Simulation summary

Q: What does DD-r²SCAN + one-dimensional multiphonon theory with HSE06 coupling give for Ir on Zr's site in monoclinic ZrO2 [P21/c] (net spin 1 μB at charge -4 and 0 μB at charge -5) (remark: it has rearranged away from the named sites; one charge is never the lowest (negative U); other routes probably dominate; the repulsion is overstated; such values missed their lab check badly, and real capture can be far faster)?
A: The direct multiphonon-emission cross section for conduction-band electron capture at 300 K, q = -4 is 6.1e-23 cm².

Q: What does PBEsol (partly with r²SCAN force constants) + T-matrix and Boltzmann transport give for interstitial Au in wurtzite AlN [P63mc] (charge +1, no free-carrier scattering, 1e20 defects/cm³) (remark: the same calculation in r2SCAN missed its lab check on dopants that give free carriers; the defect's scattering is probably a little low; rough, as an atom is too loosely held to be harmonic)?
A: The κL (⊥ c, 300 K) is 71.6 W m-1 K-1 and the c-axis lattice thermal conductivity κL at 300 K is 82.1 W m-1 K-1.

Q: What does ωB97M-V/SMD//B3LYP-D4 give for acid hydrolysis of the Si–O bond in the SiO2 cluster model SiF3-OSi(OH)3 by aqueous H3O⁺ (associative pathway, 6 additional explicit waters, etchant concentration 1 mol/L) (remark: this method missed its lab check; no saddle was found, so a constrained structure stands in for it; probably too high, as the hydronium must stay beside the bond)?
A: The TS1 electronic energy relative to infinitely separated reactants (Si-O bond forming, H transferring) is -28.4 kJ/mol.

Task: estimate the ωB97M-V/SMD//B3LYP-D4 result for hydrolysis of the Mo–O bond in the MoO3 cluster model MoO2(OH)-OMoO2OH by H2O in aqueous solution (pure-water hydrolysis, 4 explicit water molecules added) (remark: this method missed its lab check; the change with temperature is unreliable; the metal has fewer neighbors than in many solids, so may react far more easily than its film; the metal may hold too few waters; ωB97M-V's barriers on metals are below measured ones; forms with a further bridge, which can be much lower, were left out).
Answer: Gibbs free energy of activation ΔG‡ at 80 °C for the greatest climb from the reactants or any previously reached minimum 35.5 kJ/mol, log10 k (Eyring, per bond, k in s⁻¹, 80 °C, pure water) 7.6, Gibbs free energy of activation ΔG‡ at 160 °C for the greatest climb from the reactants or any previously reached minimum 54.1 kJ/mol and log10 k (Eyring, per bond, k in s⁻¹, 160 °C, pure water) 6.4

Task: estimate the r²SCAN+rVV10 result for the reaction WCl5 → WCl4* + Cl* (dissociative adsorption) on bare m-HfO2(-111) (surface supercell of 1.31 nm²).
Answer: Bader atomic charge Q(Hf) of the reacting atom in the transition-state structure 2.70 e, Bader atomic charge Q(O) of the reacting atom in the transition-state structure -1.11 e, Bader atomic charge Q(W) of the reacting atom in the transition-state structure 2.40 e and Bader atomic charge Q(Cl) of the reacting atom in the transition-state structure -0.68 e

Q: What does ωB97X-D3(BJ) give for gaseous Sc(CH3S)Br2?
A: The electric dipole magnitude is 1.83 D.

Task: estimate the RPBE//r²SCAN+rVV10 result for the removal of one surface atom as H2O(g) on initially bare rutile GeO2(110), after adsorbing 8.4 HF per nm² (1.07 nm² cell) (remark: not checked against measurements; an upper bound; sensitive to the slab's thickness).
Answer: energy required for removal at the least strongly held site found, any ligands being taken from the surface 0.40 eV

Task: estimate the HSE06 result for Zn on Cu's site next to interstitial H in Cu2O [Pn-3m] (in its lowest form at each charge) (remark: the supercell may bias an open shell's anisotropy; it may have changed its form; a charge isn't stable at this strain; not checked against measurements).
Answer: ΔEf at -2% biaxial strain in the (001) plane, lowest-energy defect orientation, q = -1, EF = E_VBM -111 meV

Task: estimate the r²SCAN ΔSCF on r²SCAN+rVV10 geometries result for a surface C atom (bonded to 3 H, and to N of the adsorbate; 0.8 Å above the adsorbate-free surface's top heavy atom) beside reacted NH3 (split into CH5N (with CH3 from the slab, with no bond to the surface) and H (on O)) on α-cristobalite SiO2(101) with 4.9 OCH3 per nm² (coverage 0.61 per nm²) (remark: its lab check passed, but had no case like this; other products may be lower).
Answer: EB(C 1s) (adsorbate-free surface E_vac = 0, calibrated to one experimental line) 290.82 eV

Task: estimate the PBEsol on HSE06 geometries result for chlorine substituting for oxygen complexed with zinc substituting for aluminum in α-aluminum(III) oxide (charge +1, spin 1/2, about C1 symmetry, nucleus: O with 4 Al at 1.88 to 2.05 Å, 2.39 Å from the atom with the most spin).
Answer: ¹⁷O A_iso -17.5 MHz, electron–nuclear dipolar coupling constant T for ¹⁷O (A∥ = A_iso + 2T) -33.6 MHz, ¹⁷O nuclear quadrupole coupling e²Qq/h -1.61 MHz and N↑ − N↓ in the atom's Voronoi cell 0.208 electrons

Q: What does r²SCAN ΔSCF on r²SCAN+rVV10 geometries give for a Cl atom (bonded to Zn of the surface; accepting 2 H bonds from O) of reacted MoO2Cl2 (split into ClHMoO3 (with OH from the slab, with no bond to the surface) and Cl (on Zn)) on hydroxylated wurtzite ZnO(10-10) with 3.0 terminal OH, 3.0 bridging OH and 3.0 H2O per nm² (surface coverage 0.75 nm⁻²) (remark: its lab check passed, but had no case like this; other products may be lower)?
A: The EB(Cl 2p3/2) (adsorbate-free surface E_vac = 0, calibrated to one experimental line) is 203.35 eV.

Q: What does LAK on r²SCAN geometries give for Ti-substituted Zn2SnO4 (P4122) (6.25% Sn-site substitution, [Ti] = 7.7×10²⁰ cm⁻³) (periodic charge-neutral doping, pristine r2SCAN lattice constants, SOC not included) (remark: not checked against measurements)?
A: The Ω_cell × rms electron–dopant matrix element Mkk′ for k and k′ 0.63 Å⁻¹ apart at 1.11 eV from the band edge is 56 eV Å³.

Q: What does LAK on r²SCAN geometries give for an O atom (bonded to 2 In and 1 Ga at 1.85 to 2.19 Å) in In-Ga-Zn oxide (amorphous, 3:2:1 metal atomic ratio) (quenched structure 3, no defects) (remark: such values missed their lab check; a learned potential made the glass)?
A: The ¹⁷O NMR quadrupolar coupling parameter C_Q is 3.12 MHz.

Q: What does RPBE ΔSCF on r²SCAN+rVV10 geometries give for a surface Ta atom (bonded to 5 N, and to Cl and Mo of the adsorbate; 0.4 Å below the adsorbate-free surface's top heavy atom) beside intact adsorbed MoOCl4 on distorted, bare (100) slab of cubic TaN (surface coverage 0.65 nm⁻²) (remark: its lab check passed, but had no case like this; the thin slab distorts; the surface is metastable, as it has a lower form; partly dissociated, with a bond stretched by over 18%; the slab is probably too thin, so it may be 0.4 eV off; its calibration, in a metal, may not carry over; at best metastable, as a reacted form is lower)?
A: The Ta 4f7/2 binding energy (referenced to the Fermi level, calibrated to one measured line) is 23.99 eV.

Task: estimate the r²SCAN result for an O atom (bonded to 3 Ga; 2.82 Å from the defect) at an O vacancy holding two H (charge +2; as one H on metal and a hydroxyl; the missing O was bonded to 3 Ga; nearest metals Ga at 1.8 Å, Ga at 2.1 Å, Ga at 2.1 Å, Ga at 3.1 Å and Ga at 3.6 Å) in amorphous indium-gallium oxide (1:5 In:Ga) (remark: such values missed their lab check; a learned potential made the glass).
Answer: ¹⁷O NMR quadrupolar coupling parameter C_Q 5.67 MHz and EFG asymmetry parameter η 0.25

Q: What does detailed balance with unit sticking on RPBE//rev-vdW-DF2 give for SiBr3I on (131)-oriented C54 TiSi2 with a mixed Si/Ti terminating layer (crystal axes chosen so that a < b < c) (remark: the same calculation in rev-vdW-DF2 missed its lab check on binding energies; an adsorbate has partly split; some starts fell apart, so it may be short-lived)?
A: The log10(kd/s⁻¹) for desorption at 200 °C is 6.5, the log10(kd/s⁻¹) for desorption at 300 °C is 8.2 and the log10(kd/s⁻¹) for desorption at 400 °C is 9.4.

Q: What does rev-vdW-DF2 give for adsorbed CHNH on θ-CuAl2(101) with mixed Al/Cu termination (remark: this method missed its lab check)?
A: The ΔEf (vs. CH4(g), NH3(g), H2(g)) is 1.40 eV.

Task: estimate the transition-state theory on ωB97M-V//r²SCAN+rVV10 result for the reaction O-La(C5H5)2* + H2O → O-La(C5H5)(OH)* + CpH (co-reactant's ligand exchange; following O-H* + LaCp3 → O-La(C5H5)2* + CpH; the grafted La is bonded to one O and two OH of the surface) on hydroxylated (0001) slab of hexagonal La2O3 bearing 10.0 OH per square nanometer of surface (surface supercell of 1.20 nm²) (remark: r2SCAN+rVV10 missed its lab check on barriers; the barrier may be largely the molecule's release from another site; the products lie above the transition state; the reference surface relaxed to a lower form; the surface rearranged as it relaxed).
Answer: log10 of the surface reaction rate constant in s⁻¹, starting from the adsorbed state, at 400 °C 6.2

Q: What does HSE06 give for O on N's site with added H near the interface of Al2SiO5 on GaN(0001) (4.1 Å deep in GaN, interface 1, Ga-face (0001) GaN/Al2SiO5) (remark: one site in one model; shallow levels aren't counted; its depth differs with its charge)?
A: The thermodynamically stable charge state for EF at the GaN valence band maximum is 2 e and the favored charge state under n-type-limit conditions, EF = EC of GaN is 0.00 e.

Task: estimate the LAK on r²SCAN geometries result for an O atom (bonded to 3 In at 2.06 to 2.15 Å) in amorphous indium-zinc oxide (5:1 In:Zn) (quenched structure 3, no defects) (remark: such values missed their lab check; a learned potential made the glass).
Answer: ¹⁷O NMR quadrupolar coupling parameter C_Q 4.74 MHz

Q: What does optB88-vdW//rev-vdW-DF2 give for the reaction Al(CH3CH(CH2)CH3)* → Al* + CH3CH(CH2)CH3* on Al-terminated D023-ZrAl3(110) (remark: the same calculation in rev-vdW-DF2 missed its lab check)?
A: The barrier height from the adsorbed reactant to the transition state is 0.87 eV.

Q: What does r²SCAN give for substitutional K on the Hf site in amorphous Hf41Si11N48 (averaged over sites) (remark: not checked against measurements; a learned potential made the glass; some hops differ from the host atom's; only 2 sites gave a value; sites were chosen for an easy hop of the host's atom)?
A: The relative activation energy for vacancy hopping vs Hf (barrier difference less binding) is -1.70 eV.

Task: estimate the HSE06 result for O interstitial near the amorphous HfO2/amorphous InGaZnO4 interface (at a depth of 5.5 Å in amorphous HfO2 from interface 2, bonded to 2 Hf + 1 O for q = +2 and to 3 Hf for q = -2) (remark: one site in one model; the defect moves or rebonds away from this site; this method missed its lab check).
Answer: trap energy ET − EV for the +2/0 transition, with respect to the a-InGaZnO4 valence band 1.34 eV, energy from the +2/0 transition level up to the amorphous InGaZnO4 CBM 1.28 eV, trap energy ET − EV for the +2/0 transition, with respect to the a-HfO2 valence band 0.96 eV and energy from the +2/0 transition level up to the amorphous HfO2 CBM 4.60 eV

Q: What does HSE06 give for beryllium substituting for carbon in 4H-carborundum (4H polytype, charge +3, spin 1/2, on the quasi-cubic site of C, about C1 symmetry, nucleus: Si with 3 C at 1.85 to 1.88 Å, with the most spin)?
A: The N↑ − N↓ in the atom's Voronoi cell is 0.239 electrons, the site-projected net spin of s character (PAW sphere) is 0.017 electrons, the integrated p spin density inside the atomic PAW sphere is 0.081 electrons and the atomic d spin population ρd (PAW sphere) is 0.005 electrons.

Task: estimate the HISS result for N_O defect near the interface between amorphous Al2O3 and the amorphous InGaZnO4 beneath it (1.8 Å into the amorphous InGaZnO4 from interface 2, at a site bonded to 2 In + 2 Zn, Fermi level at the VBM of amorphous InGaZnO4, against N2 molecules and O2 molecules) (remark: one site in one model; not checked against measurements).
Answer: E^f (q = +1) 3.04 eV, E^f (q = 0) 4.98 eV and E^f (q = -1) 7.26 eV

Q: What does G0W0@ωB97X-D3(BJ)//ωB97X-D3(BJ) give for gaseous Ga(EtCp) (name: (ethylcyclopentadienyl)gallium) (remark: not checked against measurements)?
A: The binding energy of occupied level 2 counted down from the HOMO, degenerate levels counted once is 8.7 eV, the binding energy of occupied level 3 counted down from the HOMO, degenerate levels counted once is 8.9 eV, the binding energy of occupied level 4 counted down from the HOMO, degenerate levels counted once is 12.1 eV, the binding energy of occupied level 5 counted down from the HOMO, degenerate levels counted once is 12.2 eV, the binding energy of occupied level 6 counted down from the HOMO, degenerate levels counted once is 13.2 eV and the binding energy of occupied level 7 counted down from the HOMO, degenerate levels counted once is 13.5 eV.

Q: What does PBEsol ΔSCF on r²SCAN+rVV10 geometries give for an O atom (bonded to C, and to Ga of the surface) of intact adsorbed W(CO)6 on clean GaN(10-10) (surface coverage 1.01 nm⁻²) (remark: its lab check passed, but had no case like this; at best metastable, as a reacted form is lower)?
A: The EB(O 1s) (adsorbate-free surface E_vac = 0, calibrated to one experimental line) is 536.96 eV.

Q: What does binary-encounter-Bethe (BEB) theory on G0W0 levels//ωB97X-D3(BJ) give for gaseous IrCp(C2H4)(CO) (name: carbonyl(cyclopentadienyl)(ethylene)iridium) (remark: not checked against measurements)?
A: The total electron impact ionisation cross-section at 50 eV is 26.9 Å², the total electron impact ionisation cross-section at 70 eV is 28.2 Å², the total electron impact ionisation cross-section at 100 eV is 27.4 Å², the total electron impact ionisation cross-section at 200 eV is 21.8 Å², the total electron impact ionisation cross-section at 500 eV is 12.8 Å² and the total electron impact ionisation cross-section at 1000 eV is 7.79 Å².

Task: estimate the HSE06 result for a regular Ge-Ge bond with added O near the interface of GeO2 on Ge(001) (z = 1.1 Å into Ge, with z = 0 at interface 1) (remark: one site in one model).
Answer: integrated spin density in charge state -2 0.00 Bohr magnetons, d_min of the O atom (bond to Ge, q = -2) 1.780 Å and IAO charge on the oxygen atom (q = -2) -0.84 e

Task: estimate the B3LYP-D4/C-PCM result for the second transition state in the aqueous cleavage of the Si-O bond of Si(OH)3-OH by water (helped by NH4⁺) (3 further explicit waters, etchant at 1 mol/L, associative path; at this point: Si-O breaks and H transfer).
Answer: Si-O bond distance (bond to the leaving group) 1.895 Å and magnitude of the imaginary frequency ν‡ 512 cm^-1

Q: What does ωB97M-V/SMD//B3LYP-D4 with no outer waters give for the reaction [Rh(H2O)6]³⁺ + C3H4N2 ⇌ [Rh(C3H4N2)(H2O)5]³⁺ + H2O in aqueous solution (ligand, in any protonation state: imidazole) (remark: this method missed its lab check; the method's mean absolute error on like measurements is 9.3 log units)?
A: The log stability constant (log₁₀ K) at 25 °C is 13.4 and the standard Gibbs free energy of reaction at 25 °C is -76.5 kJ/mol.

Task: estimate the r²SCAN+rVV10 result for the reaction SiH2Cl* → SiH2* + Cl* (further dissociation; following SiH2Cl2 → SiH2Cl* + Cl*; the grafted Si is bonded to three Ta of the surface) on bare Ta(110) (1.23 nm² cell).
Answer: TS bond length of the Si–Cl bond that is cleaved 2.13 Å and lower bound on the imaginary vibrational wavenumber of the transition state 202 cm^-1